Computed values

[PBEsol on rescaled r²SCAN geometries] niobium (Nb) in Im-3m, No. 229, free-standing 0.7 nm thick (110) film, 3 atomic layers, with 6.4 H atoms/nm² adsorbed in an ordered layer on the top face, 300 K, current along [1-1-1] (remark: not checked against measurements): Sharvin conductance per width G_Sh/W at a Fermi-level offset of -0.2 eV = 10.8 G₀/nm, Sharvin conductance per width G_Sh/W at a Fermi-level offset of -0.1 eV = 10.8 G₀/nm, Sharvin conductance per width G_Sh/W at a Fermi-level offset of +0.1 eV = 10.7 G₀/nm, Sharvin conductance per width G_Sh/W at a Fermi-level offset of +0.2 eV = 11.1 G₀/nm
[r2SCAN] titanium (Ti) in P63/mmc, No. 194, free-standing 0.23 nm thick (0001) film, 1 atomic layer, 300 K, current along [11-20] (remark: not checked against measurements; magnetic here, unlike the bulk, perhaps spuriously): Sharvin conductance per width G_Sh/W at a Fermi-level offset of -0.2 eV = 5.15 G₀/nm, Sharvin conductance per width G_Sh/W at a Fermi-level offset of -0.1 eV = 5.15 G₀/nm, Sharvin conductance per width G_Sh/W at a Fermi-level offset of +0.1 eV = 4.92 G₀/nm, Sharvin conductance per width G_Sh/W at a Fermi-level offset of +0.2 eV = 4.74 G₀/nm
[r2SCAN] Ni2Si in Pnma, free-standing 0.92 nm thick (010) film, 5 atomic layers, 300 K, current along [100] (remark: not checked against measurements): Sharvin conductance per width G_Sh/W at a Fermi-level offset of -0.2 eV = 4.93 G₀/nm, Sharvin conductance per width G_Sh/W at a Fermi-level offset of -0.1 eV = 5.13 G₀/nm, Sharvin conductance per width G_Sh/W at a Fermi-level offset of +0.1 eV = 9.68 G₀/nm, Sharvin conductance per width G_Sh/W at a Fermi-level offset of +0.2 eV = 9.47 G₀/nm
[PBEsol on rescaled r²SCAN geometries] rhodium metal (Rh) in Fm-3m, No. 225, free-standing 1.21 nm thick (110) film, 9 atomic layers, with 9.8 N atoms/nm² adsorbed in an ordered layer on the top face, 300 K, current along [1-10] (remark: not checked against measurements; functionals differ widely on its moments): Sharvin conductance per width G_Sh/W at a Fermi-level offset of -0.2 eV = 25.1 G₀/nm, Sharvin conductance per width G_Sh/W at a Fermi-level offset of -0.1 eV = 25.0 G₀/nm, Sharvin conductance per width G_Sh/W at a Fermi-level offset of +0.1 eV = 22.2 G₀/nm, Sharvin conductance per width G_Sh/W at a Fermi-level offset of +0.2 eV = 23.1 G₀/nm
[PBEsol on rescaled r²SCAN geometries] cobalt monosilicide (CoSi) in P213, No. 198, free-standing 1.75 nm thick (100) film, 32 atomic layers, both faces Co/Si-terminated and cut 0.87 Å above the next Co/Si layer, with 5.2 N atoms/nm² adsorbed in an ordered layer on the top face, 300 K, current along the less conductive in-plane <100> axis (remark: not checked against measurements; functionals differ widely on its moments): ballistic conductance divided by width (G_b/W) = 3.66 G₀/nm, ballistic conductance per unit area = 0.162 ×10¹⁵ S/m², ballistic conductance per area normalized to the bulk value = 2.14, bulk-normalized conductivity (CRTA, same τ as bulk) = 1.56, percentage of ballistic conductance carried by majority-spin electrons = 48 %, fraction of the adsorbate-free film's ballistic conductance along the same lattice direction = 0.819
[RPBE on rescaled r²SCAN geometries] diplatinum silicide (Pt2Si) in I4/mmm, No. 139, free-standing 3.08 nm thick (001) film, 21 atomic layers, both faces Si-terminated, 300 K, current along [010] (remark: not checked against measurements): ballistic conductance divided by width (G_b/W) = 14.8 G₀/nm, ballistic conductance per unit area = 0.368 ×10¹⁵ S/m², ballistic conductance per area normalized to the bulk value = 0.752, bulk-normalized conductivity (CRTA, same τ as bulk) = 0.516
[r2SCAN] copper dialuminide (CuAl2) in I4/mcm, No. 140, free-standing 3.11 nm thick (110) film, 29 atomic layers, both faces Al-terminated and cut 1.35 Å above the next Al layer, with 4.9 F atoms/nm² adsorbed in an ordered layer on the top face, 300 K, current along [001] (remark: not checked against measurements): ballistic conductance divided by width (G_b/W) = 27.1 G₀/nm, ballistic conductance per unit area = 0.675 ×10¹⁵ S/m², ballistic conductance per area normalized to the bulk value = 0.605, bulk-normalized conductivity (CRTA, same τ as bulk) = 0.458, fraction of the adsorbate-free film's ballistic conductance along the same lattice direction = 0.766
[r2SCAN] molybdenum (Mo) in Im-3m, No. 229, free-standing 2.9 nm thick (110) film, 13 atomic layers, with 7.1 F atoms/nm² adsorbed in an ordered layer on the top face, 300 K, current along [001] (remark: not checked against measurements): ballistic conductance divided by width (G_b/W) = 38.9 G₀/nm, ballistic conductance per unit area = 1.04 ×10¹⁵ S/m², ballistic conductance per area normalized to the bulk value = 0.845, bulk-normalized conductivity (CRTA, same τ as bulk) = 0.699, fraction of the adsorbate-free film's ballistic conductance along the same lattice direction = 0.816